First-principles data

compound	symmetry	case	theory	workfunction [eV]
GaIY	P-3m1	two-dimensional structure, 1 layer thick	LDA	4.39
L10 AuCu(101)	P4/mmm	15.5 Å slab	HSE06	4.83
CaGa2Mg5(010)	Immm	12.6 Å slab	BLYP	2.37
Co3Mn2Ta(010)	Cmmm	18.5 Å slab	PBEsol	4.74
WHg2TlF6	Immm	(010) surface, 7.8 Å film	r²SCAN	3.77
C3NbTa2W(11-20)	R3m	4.6 Å slab	optPBE-vdW	4.23
Ba3Pt3Sr(0001)	R-3	12.0 Å slab	r²SCAN	1.97
GaNiZr4(101)	P4/mcc	8.2 Å slab	PBEsol	3.70